Simulation summary

We ran r²SCAN+rVV10 on the (110) surface of anti-Th3P4-type Yb$_{4}$As$_{3}$ (outermost layer YbAs, subsurface 2 Yb) and found that its work function is 3.27 eV.
When RbInGe2Br8 in P-1 is calculated with r²SCAN+rVV10, the exfoliation energy is 13.2 meV/Å², the exfoliation energy is 66 meV/atom, the layer ionisation energy is 6.39 eV and the layer electron affinity is 3.52 eV.
We ran r²SCAN with HSE06 band edges on a beryllium vacancy (VBe) in ZnBeGe$_{2}$As$_{4}$ in I$\bar{4}$2m (remark: further charges may be stable) and found that its transition level above valence band (0/-1) is 0.15 eV and its transition level below conduction band (0/-1) is 0.31 eV.
When a fluorine atom occupying a selenium lattice site (FSe) in HgCuSeBr in Pmma is calculated with HSE, the transition level above valence band (+1/-1) is 0.70 eV and the transition level below conduction band (+1/-1) is 1.12 eV.